Computed values

formula; case; functional; remark; binding energy of the Mo 3d5/2 photoemission line (zero at the Fermi level, calibrated using one measured line) [eV]; Mo 3d5/2 binding energy shift relative to the substrate peak [eV]
bare Mo(110); "surface Mo atom (bonded to 10 Mo, and to S of the adsorbate; level with the adsorbate-free surface's top heavy atom; one of 2 alike) beside reacted SO2 (split into 2 × O (on Mo) and S (on Mo)), coverage 0.89 per nm²"; RPBE ΔSCF on r2SCAN+rVV10 geometries; other products may be lower; 227.80; -0.10